TiCu2Ga (P4/mmm) was studied in RPA@r²SCAN, where its energy relative to the Fm-3m phase equals 113.3 meV per atom. Within GGA-PBEsol, ZrGe (F-43m, #216) is found to have an energy relative to the Fm-3m phase of 1106 meV per atom. Li2O (P42/mnm) (started as Pnnm) was studied in DFT-LDA (remark: doubtful: it includes the strain energy of another functional's geometry), where its energy relative to the Fm-3m phase equals 78.53 meV per atom. Within M06-SX, HfPd2Al (I4/mmm, #139) (remark: doubtful: it includes the strain energy of another functional's geometry) is found to have an energy relative to the Fm-3m phase of 1.49 meV per atom. Within PBEsol+SOC, Ba2AuAs (R3m, #160) (remark: doubtful: it includes the strain energy of another functional's geometry) is found to have an energy relative to the Fm-3m phase of 113.4 meV per atom. anticotunnite Mg2Ge was studied in AM05 (remark: doubtful: it includes the strain energy of another functional's geometry), where its energy relative to the Fm-3m phase equals 22.91 meV per atom. Within PET-OMat-S (machine-learned potential), IrGe2 (P6/mmm, #191) is found to have an energy relative to the Fm-3m phase of 688.1 meV per atom. Within HSE, HfGe (P63/mmc, #194) (started as NiAs type) (remark: doubtful: it includes the strain energy of another functional's geometry) is found to have an energy relative to the Fm-3m phase of 112.3 meV per atom. Within r²SCAN, Ba2AuP (R-3m) is found to have an energy relative to the Fm-3m phase of 9.16 meV per atom. Within WC, Y2ZnAl (Imm2, #44) (remark: doubtful: it includes the strain energy of another functional's geometry) is found to have an energy relative to the Fm-3m phase of 71.53 meV per atom. Mg2AuAg (Fm-3m) (started as I4/mmm) was studied in HSE (remark: doubtful: it includes the strain energy of another functional's geometry), where its energy relative to the Fm-3m phase equals 2.51 meV per atom. Sr2AuP (R3m, #160) was studied in WC, where its energy relative to the Fm-3m phase equals 138.9 meV per atom. Within HSE, MgScAu2 (P4/mmm) (remark: doubtful: it includes the strain energy of another functional's geometry) is found to have an energy relative to the Fm-3m phase of 23.40 meV per atom. Within SevenNet-l3i5 (machine-learned potential), Rb2O (P63/mmc, #194) is found to have an energy relative to the Fm-3m phase of -16.26 meV per atom. Sr2AuSb (Amm2) was studied in AM05, where its energy relative to the Fm-3m phase equals 37.69 meV per atom. MgNi2In (P63/mmc, #194) was studied in HSE03 (remark: doubtful: it includes the strain energy of another functional's geometry), where its energy relative to the Fm-3m phase equals 64.37 meV per atom. NbW3 (P4/mmm, #123) was studied in HSE (remark: doubtful: it includes the strain energy of another functional's geometry), where its energy relative to the Fm-3m phase equals 5.97 meV per atom.